Calculated properties

* LiVF6 (C2/m), (010) surface, 10.8 Å film: DFT-PBEsol EA 6.8 eV
* BrClZr, neutral bromine-on-chlorine antisite defect in a sheet, supercell size: 36 atoms: DFT-PBEsol (remark: doubtful) EA 3.0 eV
* CaI$_4$Sr (P2/m, no. 10), two-dimensional structure, 1 monolayer: r2SCAN+D3(BJ) EA 2.6 eV
* AgPbAsS3 (P21/c), (001) surface, 10.9 Å film: TASK EA 3.0 eV
* Ga$_2$In$_2$S$_3$Se$_3$ (C2, no. 5), (1 0 0) surface plane, slab thickness = 4.8 Å: DFT-PBEsol EA 5.2 eV
* Cl$_3$Li$_2$Tl, slab model of the (010) surface, film thickness ~8 Å, plane indexed on the ordered lattice, Cs replacing the outermost Tl atoms: DFT-HSE06 EA 1.2 eV
* As$_2$KORbSc$_2$ (I4mm, no. 107), (1 0 0) surface plane, slab thickness = 4.3 Å: HSE12s EA 1.4 eV
* GeSe$_2$Sn (P2$_1$/c, no. 14), two-dimensional structure, N = 2 layers: TM EA 3.5 eV
* VOF (vanadium(III) oxyfluoride) (Pnma, no. 62), (0 0 1) surface plane, slab thickness = 10.3 Å: DFT-HSE06 EA 4.3 eV
* CuOSeY (P4/nmm, no. 129), (1 0 0) surface plane, slab thickness = 5.8 Å: HISS EA 2.6 eV
* Cu$_2$P$_2$Th (P-3m1, no. 164), (11-20) surface plane, slab thickness = 5.9 Å: DFT-HSE06 EA 3.5 eV
* Bi$_2$O$_6$Se (Ccce, no. 68), (1 1 0) surface plane, slab thickness = 5.3 Å: HISS+SOC EA 3.1 eV